When a Ge atom (in Cl3Ge; bonded to 3 Cl, and to 3 O of the surface) of reacted GeCl4 (split into Cl3Ge (on Hf and O) and Cl (on Hf)) on OH-terminated m-HfO2(-111) (terminal OH: 2.3 nm⁻², bridging OH: 2.3 nm⁻²) (adsorbed at an areal density of 0.76/nm²) is calculated with r²SCAN on r²SCAN+rVV10 geometries (remark: other products may be lower), the Ge Bader charge (ground state) is 2.16 e, the Ge Bader charge (core-hole state, incl. hole charge) is 2.23 e and the change in adsorbate Bader electron population from the ground state to the core-hole state (overestimates electron transfer) is 0.43.

When vacancy-assisted germanium migration in B2Zr (space group P6/mmm) (substitutional on the Zr site, paired with V_Zr) is calculated with r2SCAN, the Bader charge of Ge in the lowest-energy configuration is 0.35 e, the m_Ge, lowest-energy state is 0 μB, the relaxation volume in the lowest-energy state is -2.2 Å3, the shortest Ge-B distance in the lowest-energy state is 2.08 Å and the shortest Ge-Zr distance in the lowest-energy state is 2.70 Å.

When a defect pair of a substitutional antimony atom and a substitutional gallium atom in Ge-I (at the measured lattice, charge 0, atom: Ge with 1 Ga at 2.41 Å and 3 Ge at 2.44 Å, 2.4 Å from the defect) is calculated with r2SCAN, the net Bader charge on Ge in the ground state is -0.09 e and the Bader charge difference Δq of Ge (defective minus pristine crystal) is -0.09 e.

We ran r2SCAN on an extra Ge atom in organosilicate glass (SiCOH) with one methyl group to three Si (charge 0, mean over cells' lowest sites) (remark: the glass is a bond-switching model) and found that its Q_B(Ge) is 1.06 e and its total magnetic moment is 0.0 μB.